First-principles data

Crystal	System	Functional	Remark	Result
an extra Ir atom in amorphous silicon oxycarbide with 9% C and no H	charge 0, mean over cells	DFT-r2SCAN	the glass is a bond-switching model	Bader charge of Ir in the initial state of the migration -0.60 e; net magnetic moment (spin) before the hop 1 μ_B; closest-atom distance from Ir at the starting site for migration 1.96 Å; strain energy of the amorphous host at the initial state of the hop 4.58 eV
parallel-plate capacitor of wurtzite-type Al0.67Sc0.33N(0001) with both Pt(111) plates grounded	8 cation planes thick, ordered alloy with zigzag chains of the rarer cation, fcc Pt strained to fit the film, abrupt single-domain model, with Ta in place of the metal of the electrode's first plane at its top interface, polarized away from the top interface, at the interface that the polarization points toward	r2SCAN+rVV10	not checked against measurements; an electrode reconstructed	areal density of Al(film)–Pt(electrode) contacts 10.9 per nm²; minimum distance between Al in the film and Pt in the electrode 2.50 Å; mean interfacial bond length between film Al and electrode Pt 2.70 Å; areal density of Sc(film)–Pt(electrode) contacts 14.5 per nm²; minimum distance between Sc in the film and Pt in the electrode 2.70 Å; mean interfacial bond length between film Sc and electrode Pt 3.11 Å